DFT results

## Hf2RhAl3 (space group No. 166)
DFT-PBEsol results
minimum optical phonon frequency ω_min at the Γ point (imaginary modes negative): 107.5 cm⁻¹
phonon-limited basal-plane resistivity at 300 K: 47.59 μΩ·cm
phonon-limited resistivity along the c axis at 300 K: 24.01 μΩ·cm
e-ph coupling constant: 0.418
conduction-electron mean free path at 300 K: 4.425 nm

## Ta3Sn (space group No. 223), under uniaxial strain of -1.5% in the [111] direction
r2SCAN-L results
density of electronic states g(E) within roughly 0.2 eV on either side of the Fermi level: 1.115 states/eV per atom

## Sr2PdSe (space group No. 166)
DFT-r2SCAN results
cell volume per atom: 30.5 Å³ per atom

## La2AsSe (space group No. 59)
DFT-HSE06 results
computed band-gap energy: 0.00 eV

## Cs2K2Mg4SbAs3 (space group I4mm), +1.5% biaxial strain in the (001) plane
DFT-HSE06 results
cell volume per atom: 31.5 Å³ per atom

## HgGeS (space group No. 156), +2.4% (0001) biaxial strain, out-of-plane dimension fixed
DFT (LDA) results
remark: doubtful: it relaxed to a cell whose proportions differ from the given one's by over 8%
minimum optical phonon frequency ω_min at the Γ point (imaginary modes negative): 29.40 cm⁻¹

## TiRuNiAl (space group No. 99)
DFT-PBEsol results
stiffness matrix element C13: 125.0 GPa
stiffness matrix element C33: 345.5 GPa
stiffness matrix element C44: 89.63 GPa
Poisson's ratio from the Hill-averaged bulk and shear moduli: 0.291
polycrystalline P-wave velocity: 6.652 km/s
polycrystalline shear wave velocity: 3.614 km/s

## Na2ZnSnSe2S2 (space group C2)
DFT-r2SCAN results
maximum zone-centre vibrational frequency of the computational cell: 328.5 cm⁻¹
ΔE_mix vs. I-42m Na2ZnSnS4 and I-42m Na2ZnSnSe4: 2.047 meV/atom

## ordered SrS0.25Se0.75 (space group No. 65)
WC results
remark: doubtful
m_e*: 0.39 mₑ

## ZrNi6Al (space group No. 123), at 4 GPa
AM05 results
density of electronic states g(E) within roughly 0.2 eV on either side of the Fermi level: 0.729 states/eV per atom

## V3Te4 (space group No. 176)
DFT-r2SCAN results
mass density: 6.699 g/cc
average nearest-neighbor distance ⟨d_NN⟩: 2.661 Å
unit-cell edge length a: 10.33 Å
length of lattice vector c: 3.560 Å
V-site bond length averaged over the 8 nearest neighbours: 2.771 Å

## Y2BiO2 (space group I4/mmm), +2.4% biaxial strain in the (100) plane
DFT-r2SCAN results
remark: doubtful
energy difference ΔE with respect to the unstrained lattice: 7.085 meV/atom